Calculated properties

Calculations on a Cl atom (in ClGa; bonded to Ga) of reacted GaCl3 (split into ClGa (on Rh) and 2 × Cl (on Rh)) on uncovered (111) face of rhodium (adsorption density 1.01 nm⁻²) with r2SCAN ΔSCF on r2SCAN+rVV10 geometries (remark: its lab check passed, but had no case like this; other products may be lower; a charge-transfer final state, so the main line may lie higher) yield a Cl 2p3/2 core-level binding energy relative to EF (calibrated against one experimental peak) of 198.29 eV.